Simulation summary

According to hybrid DFT (HSE06), interstitial H near the interface of SiO2 on relaxed Si0.75Ge0.25(001) (8.6 Å into the Si0.75Ge0.25 from interface 1, bonded to 2 Si at charge +1, bonded to 1 Si at charge -1) (remark: one site in one model; a metastable level; this method missed its lab check) has a thermodynamic charge-state transition energy (+1/0) from the valence band top of Si₀.₇₅Ge₀.₂₅ of 0.75 eV, an EC − Et (+1/0, Si₀.₇₅Ge₀.₂₅) of 0.25 eV, an ε(+1/0) − E_VBM, a-SiO₂ of 4.92 eV and a separation between the amorphous SiO₂ conduction-band edge and the +1/0 trap level, EC − Et of 2.55 eV.
According to DFT (r2SCAN), N on Si's site near the interface of pseudomorphic Si0.75Ge0.25 on Si(001) (z = 0.3 Å into Si₀.₇₅Ge₀.₂₅, with z = 0 at interface 1) (remark: one site in one model; the same calculation in HSE06 missed its lab check) has a thermodynamic charge-state transition energy (0/-1) from the valence band top of Si₀.₇₅Ge₀.₂₅ of 0.34 eV.
According to DFT (r2SCAN), an O-vacancy–2H complex near the interface of a HfO₂/SiO₂ bilayer on Si₀.₇₅Ge₀.₂₅(001) strained to Si (interface 1: top Si₀.₇₅Ge₀.₂₅(001) face/a-SiO₂, site 1.3 Å into the SiO₂) (remark: one site in one model; one charge is only metastable; the same calculation in HSE06 missed its lab check) has a thermodynamic charge-state transition energy (+2/0) from the valence band top of Si₀.₇₅Ge₀.₂₅ of -1.35 eV.